r2SCAN run on Co at the coincidence interface of Ir(111) with β-Si3N4(0001), one solute atom per 1.60 nm², matched at 25:3 surface cells, rotated by 30°, Si3N4 strained by 3.2% and 3.2% (remark: not checked against measurements; an idealized interface, with no sites tried inside the Si3N4; the fracture surfaces are metastable) finished: free-surface segregation energy from a substitutional site in bulk Ir (negative if bound) (solute on the Ir fracture surface) = -0.33 eV
r2SCAN run on interfacial Sn in the Ir(111)/N-TiN(111) coincidence interface (N-terminated TiN), area per solute 1.02 nm², supercell with 16:13 surface cells, rotation angle 13.9°, in-plane strains in TiN of 0.8% and 0.8% (remark: not checked against measurements; an idealized interface, with no sites tried inside the TiN) finished: free-surface segregation energy from a substitutional site in bulk Ir (negative if bound) (solute on the TiN fracture surface) = -2.11 eV
r2SCAN run on interfacial Al at coincident Ir(111)/Ti(0001), one solute per 1.02 nm² of interface, lattice-matched at 16:13 surface cells with a 13.9° twist, mismatch strain of 2.7% and 2.7% taken up by Ti (remark: not checked against measurements; an idealized interface, with no sites tried inside the Ti; the interface's composition is only metastable; a lower structure may exist; the conductor would break within itself first) finished: free-surface segregation energy from a substitutional site in bulk Ir (negative if bound) (solute on the Ir fracture surface) = -0.52 eV